Formula  Space group  Case  Theory  Result
Sc5In2O2  Imma  -  r²SCAN  shear modulus 49 GPa; Young's modulus 123 GPa
hexagonal intermetallic LaAu3  P6_3/mmc, No. 194  -  r²SCAN  energy of formation -0.7 eV per atom
monoclinic NdVO3 (neodymium vanadium oxide)  P2_1/m, No. 11  (1 1 2) facet  r2SCAN+U  surface energy 1.4 J/m²
orthorhombic CeInSb2 (cerium indium antimonide)  C222_1, No. 20  -  r2SCAN+rVV10  bulk modulus 58 GPa
cubic intermetallic CaScPd2  Fm-3m, No. 225  -  r²SCAN  volume 19 Å³ per atom
hexagonal Mg2SbN  P6_3/mmc, No. 194  -  r²SCAN  volume 17 Å³ per atom
triclinic FeZn15Sn16Sb16As16  P1, No. 1  -  r2SCAN+rVV10  energy of formation -0.1 eV per atom
monoclinic K3GdF6 (potassium gadolinium fluoride)  P2_1/c, No. 14  -  HSE06  calculated least direct gap 8.35 eV; calculated band gap with spin-orbit coupling 8.08 eV